{"formula": "a-In–Ga–Zn–O with cation ratio In:Ga:Zn = 2:3:1", "case": "O atom (bonded to 3 Ga; 3.78 Å from the defect) at interstitial H (charge -1; as a hydroxyl; nearest metals Ga at 2.4 Å, Zn at 2.6 Å, In at 2.8 Å, Ga at 3.0 Å and Ga at 3.1 Å)", "xc": "HSE06 on r2SCAN geometries", "remark": "such values missed their lab check; a learned potential made the glass; metals trap two of the electrons, and in HSE06 such forms are almost never as stable as charge +1; includes a lasting rearrangement of the glass", "¹⁷O C_Q [MHz]": 5.67}
{"formula": "amorphous In-Ga-Zn oxide (In:Ga:Zn = 2:1:2)", "case": "O atom (bonded to 1 In and 3 Zn at 1.96 to 2.10 Å), defect-free, quenched sample 6", "xc": "r2SCAN with semicore states", "remark": "such values missed their lab check; a learned potential made the glass", "¹⁷O C_Q [MHz]": 2.67}
{"formula": "indium zinc oxide (amorphous, 1 In per 2 Zn)", "case": "O atom (bonded to 3 In and 1 Zn; 2.46 Å from the defect) at interstitial H (charge +1; as a hydroxyl; nearest metals Zn at 2.5 Å, In at 2.6 Å, Zn at 2.6 Å, Zn at 2.6 Å and In at 3.0 Å)", "xc": "LAK on r2SCAN geometries", "remark": "such values missed their lab check; a learned potential made the glass; includes a lasting rearrangement of the glass", "¹⁷O C_Q [MHz]": -2.85}
{"formula": "a-In–Ga–Zn–O with cation ratio In:Ga:Zn = 1:4:1", "case": "O atom (bonded to 1 In and 2 Ga at 1.82 to 2.10 Å), pristine, quenched model 6", "xc": "LAK on r2SCAN geometries", "remark": "such values missed their lab check; a learned potential made the glass", "¹⁷O C_Q [MHz]": 5.26}
{"formula": "a-In–Ga–Zn–O with cation ratio In:Ga:Zn = 3:2:1", "case": "O atom (bonded to 2 In and 1 Ga; 2.62 Å from the defect) at interstitial H (charge -1; as H on metal; nearest metals Zn at 1.6 Å, In at 1.9 Å, In at 2.8 Å, Ga at 3.1 Å and In at 3.4 Å)", "xc": "HSE06 on r2SCAN geometries", "remark": "such values missed their lab check; a learned potential made the glass; usually not the lowest form at this charge; includes a lasting rearrangement of the glass", "¹⁷O C_Q [MHz]": 5.56}
{"formula": "gallium zinc oxide (amorphous, 5 Ga per 1 Zn)", "case": "O atom (bonded to 3 Ga; 3.92 Å from the defect) at interstitial H (charge -1; as H on metal; nearest metals Ga at 1.6 Å, Ga at 1.6 Å, Ga at 2.9 Å, Ga at 3.0 Å and Ga at 3.3 Å)", "xc": "r²SCAN", "remark": "such values missed their lab check; a learned potential made the glass; usually not the lowest form at this charge", "¹⁷O C_Q [MHz]": 5.52, "EFG asymmetry parameter η": 0.10}
{"formula": "amorphous In-Ga oxide (In:Ga = 1:5)", "case": "O atom (bonded to 3 Ga; 3.47 Å from the defect) at interstitial H (charge +1; as a hydroxyl; nearest metals Ga at 2.4 Å, Ga at 2.5 Å, Ga at 2.6 Å, Ga at 2.8 Å and Ga at 3.1 Å)", "xc": "r²SCAN", "remark": "such values missed their lab check; a learned potential made the glass; includes a lasting rearrangement of the glass", "¹⁷O C_Q [MHz]": 5.40, "EFG asymmetry parameter η": 0.22}
{"formula": "amorphous In-Ga oxide (In:Ga = 3:1)", "case": "O atom (bonded to 3 In and 1 Ga; 3.71 Å from the defect) (the higher in coupling of 2 such) at interstitial H (charge -1; as a hydroxyl; nearest metals Ga at 2.3 Å, In at 2.6 Å, In at 2.8 Å, Ga at 3.0 Å and In at 3.3 Å)", "xc": "LAK on r2SCAN geometries", "remark": "such values missed their lab check; a learned potential made the glass; the structure isn't a minimum in HSE06; it may ionize in a larger cell; metals trap two of the electrons, and in HSE06 such forms are almost never as stable as charge +1; includes a lasting rearrangement of the glass", "¹⁷O C_Q [MHz]": 3.11}
{"formula": "indium gallium oxide (amorphous, 1 In per 2 Ga)", "case": "O atom (bonded to 1 In and 2 Ga; 2.75 Å from the defect) at an O vacancy (charge 0; the missing O was bonded to 1 In and 2 Ga; nearest metals Ga at 1.5 Å, In at 1.5 Å, Ga at 2.5 Å, Ga at 3.3 Å and In at 3.4 Å)", "xc": "r²SCAN", "remark": "such values missed their lab check; a learned potential made the glass", "¹⁷O C_Q [MHz]": 5.01, "EFG asymmetry parameter η": 0.70}
{"formula": "amorphous In-Ga-Zn oxide (In:Ga:Zn = 5:1:3)", "case": "O atom (bonded to 1 In and 3 Zn at 1.96 to 2.11 Å), defect-free, quenched sample 6", "xc": "LAK on r2SCAN geometries", "remark": "such values missed their lab check; a learned potential made the glass", "¹⁷O C_Q [MHz]": 2.35}
{"formula": "am-Ga2O3", "case": "O atom (bonded to 3 Ga; 3.37 Å from the defect) at an O vacancy holding one H (charge -1; as H on metal; the missing O was bonded to 3 Ga; nearest metals Ga at 1.7 Å, Ga at 1.7 Å, Ga at 2.0 Å, Ga at 3.3 Å and Ga at 3.3 Å)", "xc": "r²SCAN", "remark": "such values missed their lab check; a learned potential made the glass; metals trap two of the electrons", "¹⁷O C_Q [MHz]": 6.07, "EFG asymmetry parameter η": 0.12}
{"formula": "indium zinc oxide (amorphous, 1 In per 3 Zn)", "case": "O atom (bonded to 4 Zn; 3.81 Å from the defect) at an O vacancy (charge 0; the missing O was bonded to 2 In and 2 Zn; nearest metals Zn at 1.8 Å, In at 2.2 Å, In at 2.2 Å, Zn at 2.4 Å and Zn at 3.1 Å)", "xc": "HSE06 on r2SCAN geometries", "remark": "such values missed their lab check; a learned potential made the glass; it may ionize in a larger cell", "¹⁷O C_Q [MHz]": -1.86}
{"formula": "amorphous In-Zn oxide (In:Zn = 1:5)", "case": "O atom (bonded to 1 In and 3 Zn; 2.91 Å from the defect) at an O vacancy with one H 2.7 Å away (charge -1; as H on metal; the missing O was bonded to 4 Zn; the metals nearest to the vacant site are Zn at 1.6 Å, Zn at 1.7 Å, Zn at 1.7 Å, Zn at 2.8 Å and Zn at 3.1 Å)", "xc": "r²SCAN", "remark": "such values missed their lab check; a learned potential made the glass; metals trap two of the electrons, and in HSE06 such forms are almost never as stable as charge +1", "¹⁷O C_Q [MHz]": 5.28, "EFG asymmetry parameter η": 0.44}
{"formula": "indium zinc oxide (amorphous, 1 In per 1 Zn)", "case": "O atom (bonded to 2 In and 2 Zn; 3.82 Å from the defect) at interstitial H (charge +1; as a hydroxyl; nearest metals Zn at 2.5 Å, Zn at 2.5 Å, In at 2.6 Å, Zn at 2.9 Å and Zn at 2.9 Å)", "xc": "LAK on r2SCAN geometries", "remark": "such values missed their lab check; a learned potential made the glass", "¹⁷O C_Q [MHz]": 1.67}
{"formula": "indium zinc oxide (amorphous, 2 In per 1 Zn)", "case": "O atom (bonded to 3 In and 1 Zn; to 4 In without the defect; 2.74 Å from the defect) at an O vacancy holding one H (charge -1; as H on metal; the missing O was bonded to 2 In and 1 Zn; nearest metals In at 1.4 Å, In at 2.0 Å, Zn at 3.1 Å, Zn at 3.2 Å and In at 3.7 Å)", "xc": "r²SCAN", "remark": "such values missed their lab check; a learned potential made the glass; metals trap two of the electrons, and in HSE06 such forms are almost never as stable as charge +1; includes a lasting rearrangement of the glass; the sign means little, as η is near 1", "¹⁷O C_Q [MHz]": -1.60, "EFG asymmetry parameter η": 0.98}
{"formula": "indium gallium oxide (amorphous, 2 In per 1 Ga)", "case": "O atom (bonded to 4 In; 3.62 Å from the defect) at interstitial H (charge +1; as a hydroxyl; nearest metals Ga at 2.4 Å, In at 2.6 Å, Ga at 2.9 Å, In at 2.9 Å and In at 3.1 Å)", "xc": "LAK on r2SCAN geometries", "remark": "such values missed their lab check; a learned potential made the glass", "¹⁷O C_Q [MHz]": -2.39}
{"formula": "amorphous InGaZnO4 (cooled at 3 K/ps)", "case": "O atom (bonded to 2 Ga and 1 Zn; 2.69 Å from the defect) at an O vacancy holding one H (charge -1; as H on metal; the missing O was bonded to 1 In, 1 Ga and 1 Zn; nearest metals Ga at 1.6 Å, In at 1.9 Å, Zn at 1.9 Å, Ga at 3.2 Å and In at 3.5 Å)", "xc": "LAK on r2SCAN geometries", "remark": "such values missed their lab check; a learned potential made the glass; metals trap two of the electrons, and in HSE06 such forms are almost never as stable as charge +1; includes a lasting rearrangement of the glass", "¹⁷O C_Q [MHz]": 5.48}
{"formula": "indium gallium oxide (amorphous, 1 In per 1 Ga)", "case": "O atom (bonded to 2 In and 1 Ga at 1.88 to 2.32 Å), pristine, quenched model 7", "xc": "r2SCAN with semicore states", "remark": "such values missed their lab check; a learned potential made the glass", "¹⁷O C_Q [MHz]": 7.24}
{"formula": "amorphous In-Ga-Zn oxide (In:Ga:Zn = 5:1:6)", "case": "O atom (bonded to 4 Zn at 1.88 to 2.26 Å), defect-free, quenched sample 5", "xc": "r2SCAN with semicore states", "remark": "such values missed their lab check; a learned potential made the glass", "¹⁷O C_Q [MHz]": 2.40}
{"formula": "indium zinc oxide (amorphous, 5 In per 1 Zn)", "case": "O atom (bonded to 3 In and 1 Zn at 2.10 to 2.18 Å), pristine, quenched model 7", "xc": "LAK on r2SCAN geometries", "remark": "such values missed their lab check; a learned potential made the glass", "¹⁷O C_Q [MHz]": -2.09}
{"formula": "gallium zinc oxide (amorphous, 2 Ga per 1 Zn)", "case": "O atom (bonded to 2 Ga and 1 Zn; 2.76 Å from the defect) at an O vacancy (charge 0; the missing O was bonded to 3 Ga; nearest metals Ga at 1.4 Å, Ga at 2.2 Å, Ga at 2.8 Å, Zn at 3.3 Å and Ga at 3.3 Å)", "xc": "LAK on r2SCAN geometries", "remark": "such values missed their lab check; a learned potential made the glass", "¹⁷O C_Q [MHz]": 5.90}
{"formula": "a-In–Ga–Zn–O with cation ratio In:Ga:Zn = 1:1:4", "case": "O atom (bonded to 1 In, 1 Ga and 2 Zn; 2.93 Å from the defect) at an O vacancy (charge +2; the missing O was bonded to 1 In, 1 Ga and 2 Zn; nearest metals Zn at 2.6 Å, In at 2.6 Å, Ga at 2.7 Å, Zn at 2.8 Å and Ga at 3.2 Å)", "xc": "HSE06 on r2SCAN geometries", "remark": "such values missed their lab check; a learned potential made the glass; the sign means little, as η is near 1", "¹⁷O C_Q [MHz]": 4.23}
{"formula": "amorphous In-Ga-Zn oxide (In:Ga:Zn = 4:1:1)", "case": "O atom (bonded to 3 In and 1 Ga; 2.77 Å from the defect) at an O vacancy holding two H (charge 0; as two H on metals; the missing O was bonded to 3 In and 1 Zn; nearest metals In at 2.2 Å, Zn at 2.2 Å, In at 2.3 Å, In at 2.5 Å and Ga at 3.2 Å)", "xc": "LAK on r2SCAN geometries", "remark": "such values missed their lab check; a learned potential made the glass", "¹⁷O C_Q [MHz]": 2.81}
{"formula": "gallium zinc oxide (amorphous, 1 Ga per 2 Zn)", "case": "O atom (bonded to 3 Ga at 1.84 to 1.96 Å), pristine, quenched model 5", "xc": "r2SCAN with semicore states", "remark": "such values missed their lab check; a learned potential made the glass", "¹⁷O C_Q [MHz]": 4.24}
{"formula": "gallium zinc oxide (amorphous, 1 Ga per 1 Zn)", "case": "O atom (bonded to 3 Ga at 1.84 to 1.91 Å), pristine, quenched model 3", "xc": "LAK on r2SCAN geometries", "remark": "such values missed their lab check; a learned potential made the glass", "¹⁷O C_Q [MHz]": 5.13}
{"formula": "a-In–Ga–Zn–O with cation ratio In:Ga:Zn = 2:1:3", "case": "O atom (bonded to 2 In and 2 Zn at 1.97 to 2.15 Å), pristine, quenched model 7", "xc": "r2SCAN with semicore states", "remark": "such values missed their lab check; a learned potential made the glass", "¹⁷O C_Q [MHz]": 2.02}
{"formula": "amorphous In-Ga-Zn oxide (In:Ga:Zn = 10:1:1)", "case": "O atom (bonded to 2 In and 1 Ga; 2.59 Å from the defect) at interstitial H (charge -1; as a hydroxyl; nearest metals Zn at 2.5 Å, In at 2.6 Å, In at 2.8 Å, In at 2.9 Å and In at 3.3 Å)", "xc": "HSE06 on r2SCAN geometries", "remark": "such values missed their lab check; a learned potential made the glass; it may ionize in a larger cell; metals trap two of the electrons, and in HSE06 such forms are almost never as stable as charge +1", "¹⁷O C_Q [MHz]": 5.17}